First-principles data

Formula & Space group & System & Theory & Remark & Result & lab value \\
\hline
Pb$_{3}$S$_{4}$Sn & P2$_{1}$/m & neutral Pb monovacancy (site 3 of 3), cell size N$_{atoms}$ = 32 & r2SCAN meta-GGA & - & total spin magnetic moment of the cell 0.000 μB; largest atomic spin magnetic moment 0.000 μB & - \\
B$_{2}$Ga$_{2}$P$_{3}$Sb & P1 & neutral Ga monovacancy (site 1 of 4), cell size N$_{atoms}$ = 32 & vdW-DF3-opt1 & - & computed occupied-unoccupied gap 0.000 eV & - \\
Fe$_{2}$La$_{3}$Sn$_{7}$ & P2/m & Ba dopant on a La site (next to 4 Fe and 10 Sn), 1 of 6 replaced & HSE06 hybrid DFT & doubtful: it includes the strain energy of another functional's geometry & energy of substitution 0.51 eV & - \\
Ni$_{6}$Pt$_{5}$ & P1 & neutral Pt on the Ni site (site 5 of 6), supercell of 33 atoms, under nickel-rich conditions & PET-OMat-S (machine-learned potential) & - & energy of formation 0.21 eV & - \\
Al$_{3}$Ca$_{2}$Pt & R$\bar{3}$m & Mg dopant on a Ca site, dopant: Mg, 6.25% & rev-vdW-DF2 & - & density of states within about 0.4 eV of the Fermi energy 0.462 states/eV per atom & - \\
L11 CuPt & - & Sn dopant on a Pt site, 1 of 16 replaced & r²SCAN+rVV10 & - & energy of substitution 0.19 eV & - \\
Nb$_{2}$PtSe$_{6}$ & C2/m & neutral interstitial O, 27-atom cell, μ$_{i}$ = μ$_{i}$(pure element) & r²SCAN+D3(BJ) & - & energy of formation -0.40 eV & - \\
Al$_{2}$Ga$_{3}$NP$_{4}$ & Cm & (010) facet, 5.6 Å thick & DFT-LDA & doubtful: it includes the strain energy of another functional's geometry & surface energy 1.07 J/m² & - \\
double perovskite Cl$_{6}$Cs$_{2}$NaSb & - & neutral Cs monovacancy, cell size N$_{atoms}$ = 30 & HSE06 hybrid DFT & doubtful: a hybrid seldom loses a moment, so this one has probably kept a false state from its start & computed maximum gap around the Fermi energy 3.643 eV; computed occupied-unoccupied gap 0.000 eV; total spin magnetic moment of the cell 0.000 μB; largest atomic spin magnetic moment 0.000 μB & - \\
O$_{9}$Te$_{4}$ & R$\bar{3}$ & - & r²SCAN+rVV10 & - & unit-cell edge length a 9.314 Å & a = 9.32, c = 14.486 Å (single crystal, X-ray diffraction) \\
β-CN$_{2}$Sr & - & (11$\bar{2}$0) facet, 7.9 Å thick & HSE06 hybrid DFT & - & EA 1.27 eV & - \\
Al$_{5}$Co & P$\bar{3}$m1 & Ge dopant on an Al site (site 2 of 3), 1 of 20 replaced & HSE06 hybrid DFT & - & density of states within about 0.4 eV of the Fermi energy 0.373 states/eV per atom & - \\
ordered Hg$_{0.5}$Zn$_{0.5}$Te & I$\bar{4}$2d & (110) facet, 6.7 Å thick & r²SCAN+rVV10 & - & surface energy 0.36 J/m² & - \\
CoCu$_{2}$Ni & R3m & - & DFT-LDA & - & magnetic moment per atom 0.52 μB per atom & - \\
F$_{6}$KOs & R$\bar{3}$ & (11$\bar{2}$0) facet, 11.3 Å thick & optPBE-vdW & - & VBM depth below vacuum 7.45 eV & - \\
ordered Hf$_{0.2}$Ti$_{0.8}$N & I4/mmm & Zr dopant on a Hf site, 1 of 5 replaced & r²SCAN+SOC & doubtful: it includes the strain energy of another functional's geometry & energy of substitution 0.14 eV & - \\
Ti2PtAgAl2 & P-6m2 & - & r2SCAN meta-GGA & - & density of states within about 0.2 eV of the Fermi energy 0.775 states/eV per atom & - \\
Cd$_{2}$Mg$_{2}$STe$_{3}$ & Cm & (010) facet, 8.9 Å thick & r²SCAN+D4 & - & surface energy 0.41 J/m² & - \\
Al$_{3}$CuGe$_{2}$Y$_{3}$ & P$\bar{6}$2m & (10$\bar{1}$0) facet, 18.1 Å thick & GGA-PBEsol & - & density of states within about 0.2 eV of the Fermi energy 0.432 states/eV per atom & - \\
CHf$_{3}$N$_{2}$Zr & R3m & (11$\bar{2}$0) facet, 4.8 Å thick & DFT-LDA & - & density of states within about 0.2 eV of the Fermi energy 0.622 states/eV per atom & - \\
LaSi$_{3}$Ta & P6$_{3}$/mmc & (11$\bar{2}$0) facet, 9.3 Å thick & GGA-PBEsol & - & surface energy 1.86 J/m² & - \\
InN$_{8}$ScY$_{6}$ & P2/m & - & DD-PBE0 & - & computed maximum gap around the Fermi energy 1.207 eV; computed occupied-unoccupied gap 1.207 eV & - \\
RhSn$_{2}$ & I4/mcm & In dopant on a Sn site, 1 of 16 replaced & r2SCAN meta-GGA & - & energy of substitution -0.14 eV & - \\
AlFeRuTa & F$\bar{4}$3m & (110) facet, 17.0 Å thick & r2SCAN meta-GGA & - & average nearest-neighbor distance 2.563 Å; geometric slab thickness excluding atomic radii 15.12 Å; shortest interatomic distance 2.452 Å & - \\